{"compound": "C4H7CuNO5", "space_group": "No. 14", "method": "r²SCAN+rVV10", "electron mass (at 18° from [101]) [m_e]": 4.0, "electron mass (along b) [m_e]": 7.4, "electron mass (at 21° from [10−1]) [m_e]": 44}